amorphous multicomponent oxide with In, Ga and Zn cations in a mole ratio of 2:3:1, O atom (bonded to 1 In, 1 Ga and 2 Zn at 1.92 to 2.29 Å), quenched structure 5, no defects
functional: r2SCAN meta-GGA
remark: such values missed their lab check; a learned potential made the glass
¹⁷O quadrupole coupling C_Q (eQV_zz/h): -2.24 MHz
asymmetry parameter η of the electric field gradient tensor: 0.49

amorphous In-Ga-O with In:Ga = 3:1, O atom (bonded to 2 In and 1 Ga; 3.95 Å from the defect) at interstitial H (charge -1; as a hydroxyl; nearest metals Ga at 2.3 Å, In at 2.4 Å, Ga at 2.6 Å, In at 2.6 Å and In at 3.4 Å)
functional: LAK on r2SCAN geometries
remark: such values missed their lab check; a learned potential made the glass; it may ionize in a larger cell; metals trap two of the electrons, and in HSE06 such forms are almost never as stable as charge +1
¹⁷O quadrupole coupling C_Q (eQV_zz/h): 4.29 MHz

amorphous In-Ga-O with In:Ga = 2:1, O atom (bonded to 3 In; 2.85 Å from the defect) at an O vacancy (charge 0; the missing O was bonded to 2 In and 1 Ga; nearest metals Ga at 1.5 Å, In at 1.9 Å, In at 2.4 Å, In at 3.2 Å and Ga at 3.3 Å)
functional: r2SCAN meta-GGA
remark: such values missed their lab check; a learned potential made the glass
¹⁷O quadrupole coupling C_Q (eQV_zz/h): 4.78 MHz
asymmetry parameter η of the electric field gradient tensor: 0.29

amorphous multicomponent oxide with In, Ga and Zn cations in a mole ratio of 1:3:6, O atom (bonded to 1 In, 1 Ga and 2 Zn at 1.97 to 2.16 Å), quenched structure 5, no defects
functional: HSE06 on r2SCAN geometries
remark: such values missed their lab check; a learned potential made the glass
¹⁷O quadrupole coupling C_Q (eQV_zz/h): 4.34 MHz

amorphous multicomponent oxide with In, Ga and Zn cations in a mole ratio of 3:2:1, O atom (bonded to 2 In, 1 Ga and 1 Zn; 2.73 Å from the defect) at interstitial H (charge -1; as H on metal; nearest metals Zn at 1.8 Å, In at 1.9 Å, Ga at 2.6 Å, Ga at 3.0 Å and In at 3.0 Å)
functional: LAK on r2SCAN geometries
remark: such values missed their lab check; a learned potential made the glass; usually not the lowest form at this charge
¹⁷O quadrupole coupling C_Q (eQV_zz/h): 2.62 MHz

amorphous In-Ga-Zn oxide (In:Ga:Zn = 1:1:2), O atom (bonded to 1 In, 1 Ga and 1 Zn; 3.01 Å from the defect) at an O vacancy holding one H (charge -1; as H on metal; the missing O was bonded to 1 In, 1 Ga and 1 Zn; nearest metals Ga at 1.7 Å, In at 2.2 Å, Zn at 2.4 Å, Zn at 3.1 Å and Zn at 3.2 Å)
functional: r2SCAN meta-GGA
remark: such values missed their lab check; a learned potential made the glass; it may ionize in a larger cell; metals trap two of the electrons, and in HSE06 such forms are almost never as stable as charge +1
¹⁷O quadrupole coupling C_Q (eQV_zz/h): 5.33 MHz
asymmetry parameter η of the electric field gradient tensor: 0.81

amorphous multicomponent oxide with In, Ga and Zn cations in a mole ratio of 1:2:1, O atom (bonded to 1 In and 2 Ga; 3.38 Å from the defect) at an O vacancy with one H 3.3 Å away (charge -1; as H on metal; the missing O was bonded to 2 Ga and 1 Zn; the metals nearest to the vacant site are In at 1.5 Å, Ga at 1.8 Å, Zn at 2.1 Å, In at 3.2 Å and Ga at 3.3 Å)
functional: r2SCAN meta-GGA
remark: such values missed their lab check; a learned potential made the glass; metals trap two of the electrons, and in HSE06 such forms are almost never as stable as charge +1
¹⁷O quadrupole coupling C_Q (eQV_zz/h): 5.22 MHz
asymmetry parameter η of the electric field gradient tensor: 0.65

amorphous In-Zn oxide (In:Zn = 5:1), O atom (bonded to 3 In and 1 Zn; 3.07 Å from the defect) at an O vacancy (charge +2; the missing O was bonded to 3 In; nearest metals In at 2.3 Å, In at 2.5 Å, In at 3.2 Å, In at 3.6 Å and In at 3.7 Å)
functional: r2SCAN meta-GGA
remark: such values missed their lab check; a learned potential made the glass; includes a lasting rearrangement of the glass
¹⁷O quadrupole coupling C_Q (eQV_zz/h): 1.84 MHz
asymmetry parameter η of the electric field gradient tensor: 0.82

amorphous multicomponent oxide with In, Ga and Zn cations in a mole ratio of 2:1:2, O atom (bonded to 1 In, 1 Ga and 2 Zn at 1.95 to 2.10 Å), quenched structure 7, no defects
functional: r2SCAN meta-GGA
remark: such values missed their lab check; a learned potential made the glass
¹⁷O quadrupole coupling C_Q (eQV_zz/h): 2.38 MHz
asymmetry parameter η of the electric field gradient tensor: 0.41

amorphous In-Zn-O with In:Zn = 1:1, O atom (of a hydroxyl; neighbours Zn at 2.05 Å (which has 5 O), Zn at 2.05 Å (4 O); H at 0.974 Å; 0.97 Å from the defect) at interstitial H (charge -1; as a hydroxyl; nearest metals Zn at 2.5 Å, Zn at 2.7 Å, In at 2.8 Å, In at 2.8 Å and In at 3.0 Å)
functional: r2SCAN meta-GGA
remark: such values missed their lab check; a learned potential made the glass; it may ionize in a larger cell; metals trap two of the electrons, and in HSE06 such forms are almost never as stable as charge +1
¹⁷O quadrupole coupling C_Q (eQV_zz/h): -6.27 MHz
asymmetry parameter η of the electric field gradient tensor: 0.29

amorphous In-Ga-O with In:Ga = 1:2, O atom (bonded to 3 Ga; to 1 In and 3 Ga without the defect; 3.55 Å from the defect) at an O vacancy (charge +2; the missing O was bonded to 1 In and 2 Ga; nearest metals Ga at 2.1 Å, Ga at 2.2 Å, In at 2.9 Å, In at 3.3 Å and Ga at 3.4 Å)
functional: r2SCAN meta-GGA
remark: such values missed their lab check; a learned potential made the glass
¹⁷O quadrupole coupling C_Q (eQV_zz/h): 5.68 MHz
asymmetry parameter η of the electric field gradient tensor: 0.29

amorphous In-Zn oxide (In:Zn = 1:2), O atom (bonded to 1 In and 3 Zn at 1.92 to 2.13 Å), defect-free, quenched sample 7
functional: r2SCAN meta-GGA
remark: such values missed their lab check; a learned potential made the glass
¹⁷O quadrupole coupling C_Q (eQV_zz/h): -1.16 MHz
asymmetry parameter η of the electric field gradient tensor: 0.23

amorphous multicomponent oxide with In, Ga and Zn cations in a mole ratio of 1:4:1, O atom (bonded to 1 In, 1 Ga and 1 Zn; 2.65 Å from the defect) at an O vacancy (charge +2; the missing O was bonded to 1 In and 2 Ga; nearest metals Ga at 2.1 Å, In at 2.1 Å, Ga at 2.6 Å, Ga at 3.0 Å and In at 3.5 Å)
functional: LAK on r2SCAN geometries
remark: such values missed their lab check; a learned potential made the glass
¹⁷O quadrupole coupling C_Q (eQV_zz/h): 5.35 MHz

amorphous multicomponent oxide with In, Ga and Zn cations in a mole ratio of 4:1:1, O atom (bonded to 3 In and 1 Ga at 1.88 to 2.63 Å), quenched structure 5, no defects
functional: r2SCAN meta-GGA
remark: such values missed their lab check; a learned potential made the glass
¹⁷O quadrupole coupling C_Q (eQV_zz/h): 4.39 MHz
asymmetry parameter η of the electric field gradient tensor: 0.68

amorphous Ga-Zn oxide (Ga:Zn = 5:1), O atom (bonded to 2 Ga and 1 Zn at 1.83 to 1.93 Å), defect-free, quenched sample 7
functional: r2SCAN meta-GGA
remark: such values missed their lab check; a learned potential made the glass
¹⁷O quadrupole coupling C_Q (eQV_zz/h): 5.74 MHz
asymmetry parameter η of the electric field gradient tensor: 0.60

amorphous In-Zn-O with In:Zn = 1:5, O atom (bonded to 4 Zn at 1.96 to 2.04 Å) (the lower in coupling of 2 such), quenched structure 5, no defects
functional: HSE06 on r2SCAN geometries
remark: such values missed their lab check; a learned potential made the glass; the sign means little, as η is near 1
¹⁷O quadrupole coupling C_Q (eQV_zz/h): -2.63 MHz

amorphous In-Ga oxide (In:Ga = 1:1), O atom (bonded to 1 In and 2 Ga; 3.35 Å from the defect) at an O vacancy (charge 0; the missing O was bonded to 2 In and 1 Ga; nearest metals Ga at 1.6 Å, In at 2.0 Å, In at 2.3 Å, In at 3.6 Å and In at 3.7 Å)
functional: HSE06 on r2SCAN geometries
remark: such values missed their lab check; a learned potential made the glass
¹⁷O quadrupole coupling C_Q (eQV_zz/h): 5.17 MHz

amorphous multicomponent oxide with In, Ga and Zn cations in a mole ratio of 2:1:3, O atom (bonded to 1 In, 2 Ga and 1 Zn; 3.05 Å from the defect) at an O vacancy (charge 0; the missing O was bonded to 3 In; nearest metals In at 1.9 Å, In at 2.0 Å, In at 2.6 Å, Ga at 2.7 Å and Ga at 3.2 Å)
functional: LAK on r2SCAN geometries
remark: such values missed their lab check; a learned potential made the glass
¹⁷O quadrupole coupling C_Q (eQV_zz/h): -1.97 MHz

amorphous multicomponent oxide with In, Ga and Zn cations in a mole ratio of 10:1:1, O atom (bonded to 2 In and 1 Ga; 3.24 Å from the defect) at an O vacancy (charge 0; the missing O was bonded to 2 In and 1 Ga; nearest metals In at 1.7 Å, Ga at 1.8 Å, In at 2.6 Å, Zn at 3.7 Å and Ga at 3.8 Å)
functional: HSE06 on r2SCAN geometries
remark: such values missed their lab check; a learned potential made the glass
¹⁷O quadrupole coupling C_Q (eQV_zz/h): -4.70 MHz

amorphous In-Zn oxide (In:Zn = 2:1), O atom (bonded to 3 In and 1 Zn; 3.43 Å from the defect) at an O vacancy holding one H (charge +1; as H on metal; the missing O was bonded to 2 In and 2 Zn; nearest metals Zn at 1.8 Å, Zn at 2.0 Å, In at 2.1 Å, In at 3.0 Å and In at 3.7 Å)
functional: LAK on r2SCAN geometries
remark: such values missed their lab check; a learned potential made the glass; includes a lasting rearrangement of the glass
¹⁷O quadrupole coupling C_Q (eQV_zz/h): 1.07 MHz

amorphous multicomponent oxide with In, Ga and Zn cations in a mole ratio of 1:3:2, O atom (bonded to 2 Ga and 1 Zn; 2.81 Å from the defect) at an O vacancy with one H 3.9 Å away (charge -1; as H on metal; the missing O was bonded to 2 Ga and 1 Zn; the metals nearest to the vacant site are Zn at 1.2 Å, Ga at 1.8 Å, Ga at 2.2 Å, Zn at 3.1 Å and Zn at 3.6 Å)
functional: HSE06 on r2SCAN geometries
remark: such values missed their lab check; a learned potential made the glass; metals trap two of the electrons, and in HSE06 such forms are almost never as stable as charge +1; includes a lasting rearrangement of the glass
¹⁷O quadrupole coupling C_Q (eQV_zz/h): 6.14 MHz

amorphous In-Zn-O with In:Zn = 1:3, O atom (bonded to 2 In and 2 Zn; 3.15 Å from the defect) at an O vacancy (charge 0; the missing O was bonded to 3 In and 1 Zn; nearest metals In at 1.8 Å, In at 2.0 Å, Zn at 2.5 Å, In at 2.7 Å and In at 3.5 Å)
functional: r2SCAN meta-GGA
remark: such values missed their lab check; a learned potential made the glass; it may ionize in a larger cell
¹⁷O quadrupole coupling C_Q (eQV_zz/h): 2.62 MHz
asymmetry parameter η of the electric field gradient tensor: 0.32

amorphous Ga-Zn-O with Ga:Zn = 1:5, O atom (neighbours Ga at 1.82 Å (which has 4 O), Zn at 1.93 Å (4 O), Zn at 1.96 Å (3 O); 2.5 Å from the defect) at an O vacancy (charge 0; the missing O was bonded to 1 Ga and 3 Zn; nearest metals Zn at 1.5 Å, Zn at 1.6 Å, Zn at 1.6 Å, Ga at 2.6 Å and Zn at 3.2 Å)
functional: HSE06 on r2SCAN geometries
remark: such values missed their lab check; a learned potential made the glass
¹⁷O quadrupole coupling C_Q (eQV_zz/h): -4.58 MHz
asymmetry parameter η of the electric field gradient tensor: 0.72

amorphous multicomponent oxide with In, Ga and Zn cations in a mole ratio of 5:1:6, O atom (neighbours Zn at 1.90 Å (which has 3 O), Zn at 1.95 Å (4 O), Zn at 1.98 Å (4 O), Zn at 2.09 Å (4 O); 2.61 Å from the defect) at an O vacancy (charge +2; the missing O was bonded to 2 In and 2 Zn; nearest metals Zn at 2.1 Å, In at 2.2 Å, In at 2.6 Å, Zn at 2.8 Å and Zn at 3.1 Å)
functional: r2SCAN meta-GGA
remark: such values missed their lab check; a learned potential made the glass
¹⁷O quadrupole coupling C_Q (eQV_zz/h): -2.14 MHz
asymmetry parameter η of the electric field gradient tensor: 0.05